* calcium gallium oxide CaGa2O4 (P21/m, no. 11), constrained to the CaAl2O4 lattice: r2SCAN (remark: without LO-TO splitting) highest zone-center phonon 804 cm-1
* ordered BCl1.5I1.5 (Pm, no. 6): rVV10 shear modulus (Hill average) 3.20 GPa, Young's modulus (Hill average) 8.54 GPa, Poisson's ratio (Hill average) 0.335
* ordered HgIn0.5Al0.5Br2 (Cm, no. 8): r2SCAN transverse speed of sound in a polycrystal 0.855 km/s, elastic Debye temperature 87.45 K
* TaNiSi (F-43m): r2SCAN lattice constant a 5.630 Å, density 9.967 g/cm³, mean distance to the nearest neighbour 2.438 Å, shortest distance from Ni to its first shell of neighbours 2.438 Å, longest distance from Ni to its first shell of neighbours 2.438 Å
* ordered Mg1.5Hg0.5PbS3 (P3m1, no. 156): PET-OMat-S (machine-learned potential) formation energy -0.82 eV/atom
* Sn3Ge3Se2Te4 (Cm), at 4.5 GPa: rVV10 (remark: without LO-TO splitting) highest zone-center phonon 168 cm-1
* ordered Ga0.25Sc0.25In0.5N (Cm, no. 8), -2% (100) biaxial strain: r2SCAN lowest optical phonon at the zone centre (negative if imaginary) 122.2 cm⁻¹
* Cs2KYNb2O8 (P3m1): mTASK (remark: doubtful) hole mass (harmonic mean over directions) 3.999 m_e
* Cu2CdPbSTe3 (Cm), on the lattice of Cu2CdGeSTe3: r2SCAN calculated band gap 0.00 eV
* AgCNS (C2/c, no. 15): HSE06 calculated smallest direct gap 3.922 eV
* trigonal BaSi2 (P-3m1), +1.8% shear strain between [0001] and [1-100]: r2SCAN+SOC density of states within about 0.2 eV of the Fermi level 0.278 states/eV per atom, mean Fermi velocity 5.691 10⁵ m/s, energy relative to the unstrained cell 1.323 meV/atom, shear stress 0.912 GPa
* manganese selenide MnSe2 (P-3m1, no. 164), constrained to the MnS2 lattice: LDA (VWN) density of states within about 0.2 eV of the Fermi level 0.647 states/eV per atom, mean Fermi velocity 3.318 10⁵ m/s, spin polarisation near the Fermi level -31.70 %, largest spin moment on one atom 2.286 μB [measured: unstrained MnSe2 (pyrite, Pa-3): ordered moment 5 μB (for Mn)]